| formula | space group | case | theory | remark | result |
|---|---|---|---|---|---|
| 0.5 ML O(3-fold hollow)/Mo(110)-(2×1) | - | In atom (in CH3In; bonded to C, and to 3 Mo of the surface) of reacted InMe3 (split into CH3In (on Mo) and 2 × CH3 (on Mo)), adsorbed at an areal density of 0.89/nm² | RPBE ΔSCF on r²SCAN+rVV10 geometries | not checked against measurements; other products may be lower | core-level In 3d5/2 binding-energy shift (relative to In bonded to 3 C in gaseous InMe3, after adding the adsorbate-free surface's work function) -0.95 eV |
| the product complex of the gas-phase ligand exchange WO2Cl2 + AlH3 → WH(O)2Cl + AlH2Cl | - | singlet | r²SCAN-D4//ωB97X-D3(BJ) | not checked against measurements | H_rel (298 K, separated reactants as zero) -151.4 kJ/mol |
| NbAl₃ (niobium trialuminide) | I4/mmm | cleavage on the (110) plane, D022 structure, cut between atomic planes 1.35 Å apart, with Al outermost on one side and Nb and Al on the other | r2SCAN | r2SCAN probably overstates the clean faces' magnetism | unrelaxed separation energy at an opening displacement of 0.15 Å 0.130 J m⁻²; unrelaxed separation energy at an opening displacement of 0.3 Å 0.448 J m⁻²; unrelaxed separation energy at an opening displacement of 0.45 Å 0.872 J m⁻²; unrelaxed separation energy at an opening displacement of 0.6 Å 1.342 J m⁻²; unrelaxed separation energy at an opening displacement of 0.65 Å 1.502 J m⁻²; unrelaxed separation energy at an opening displacement of 0.8 Å 1.977 J m⁻² |
| gas-phase dissociation FeH2(CO)4⁺ (rearranged) → FeH2(CO)3 + CO⁺ | - | - | ωB97M-V//ωB97X-D3(BJ) | not checked against measurements; a ground state's spin is unsure | 0 K dissociation energy 8.44 eV |
| α-cristobalite SiO₂(101) with single silanols (one OH per surface Si) at 4.9 per nm² | - | reaction O-H* + Ir(MeCp)(chd) → O-Ir(chd)* + MeCpH (first ligand exchange; chd = 1,3-cyclohexadiene), cell cross-section 1.63 nm² parallel to the surface | r²SCAN+rVV10 | - | Ir–O distance for the bond formed in the reaction, in the product 1.93 angstrom |
| the reaction CH3CH(CH3)NCHCHNC(CH2)CH3* → CH3CH(CH3)NCHCNC(CH2)CH3* + H* on Ni-terminated δ-Ni2Si(100) (axes b < a < c) | - | - | optB88-vdW//rev-vdW-DF2 | not checked against measurements | ΔEr (each adsorbed species calculated separately) 0.20 eV |
| β2(2×4) GaAs (001) slab with an otherwise bare surface | - | reaction H* + H* → H2(g) (recombinative desorption) at a threefold atom at the trench's edge and the dimer atom that it bears (Ga-H and As-H), cell cross-section 2.55 nm² parallel to the surface | transition-state theory on ωB97M-V//r²SCAN+rVV10 | r2SCAN+rVV10 missed its lab check on barriers; a higher saddle may lie on the way | log10 of k in 1/s for the activated step at a temperature of 400 °C -0.5; log10 of k in 1/s for the activated step at a temperature of 550 °C 2.0; log10 of k in 1/s for the activated step at a temperature of 700 °C 3.8 |
| Ag–Sb pair (neutral atoms, isolated) | - | lowest state found, referenced to the free atoms | scalar-relativistic LDA | not checked against measurements | interaction energy ΔE_int at 0.35 Å 9009.3 eV; interaction energy ΔE_int at 0.4 Å 6232.8 eV; interaction energy ΔE_int at 0.45 Å 4515.6 eV; interaction energy ΔE_int at 0.5 Å 3362.2 eV; interaction energy ΔE_int at 0.6 Å 1909.3 eV; interaction energy ΔE_int at 0.7 Å 1097.5 eV |
| melt-quenched amorphous InGaZnO₄ (quench rate 270 K/ps) | - | O atom (bonded to 1 In, 2 Ga and 1 Zn at 1.89 to 2.24 Å), quenched structure 2, no defects | r2SCAN | such values missed their lab check; a learned potential made the glass | NQCC C_Q for ¹⁷O 1.78 MHz; electric field gradient asymmetry parameter 0.55 |
| SiHI₂* → SiI₂* + H* on the Si-terminated TaSi₂(101̄2) surface | - | - | harmonic transition-state theory on RPBE//rev-vdW-DF2 | - | log10(kf/s⁻¹) at 200 °C 11.3; log10(kf/s⁻¹) at 300 °C 11.6; log10(kf/s⁻¹) at 400 °C 11.8; log10 of the reverse rate coefficient in s⁻¹ per surface site at 300 °C, for unit coverages of the reacting species 10.4 |
| BuNH2 adsorbed on amorphous HfO2 with 6.7 OH per nm² | - | coverage 0.84 per nm², intact | r²SCAN+rVV10 | one small patch, and a learned potential made the glass | E_def(surface) 0.23 eV; adsorbate strain energy (distortion/interaction analysis) 0.04 eV; interaction energy of adsorbate and substrate frozen in their adsorbed geometries -1.78 eV; non-local van der Waals contribution to the adsorption energy -0.49 eV |
| InP (indium phosphide) | F4̄3m | fully relaxed (111)[11̄0] shear deformation | r2SCAN | not checked against measurements | critical engineering shear strain at the stress peak 31.5 % |
| nitrogen-doped polar orthorhombic ZrO₂ (space group Pca2_1), N on 6.25% of anion sites, compensating V_O on 3.12% of O sites | - | fully relaxed Zr₃₂O₅₈N₄ supercell | LDA | not checked against measurements; the polar phase is strongly distorted; a more distorted form of the stress-free polar phase is lower | direction-averaged optical permittivity 5.72 |
| m-phase ZrO₂ (P21/c), Si dopant at 6.25% of cation sites, non-charge-compensated O vacancies at 1.56% of O sites | - | fully relaxed Zr₃₀Si₂O₆₃ supercell, one special quasi-random structure | LDA | not checked against measurements | shortest edge length of the pseudo-cubic unit cell 5.087 angstrom; median of the three pseudocubic lattice parameters 5.091 angstrom; longest pseudocubic axis 5.287 angstrom |
| elementary step Al(N(CH₃)₂)(CH₃)* → N(CH₃)₂* + Al(CH₃)* on Al₃Ta(110) with Al termination | - | - | optB88-vdW//rev-vdW-DF2 | the same calculation in rev-vdW-DF2 missed its lab check | activation energy from the adsorbed reactant 0.96 eV |
| LaF₃ surface with (0001) orientation | - | ligand transfer F* + SiCl4 → Cl* + SiFCl3, which hands Cl to a top La atom (originally bonded to 9 F; already with 1 Cl in place of as many F), simulation cell with a 1.33 nm² cross-section parallel to the surface | rev-vdW-DF2//r²SCAN+rVV10 | not checked against measurements | adsorption energy of the unreacted molecule (negative = exothermic) -0.51 eV |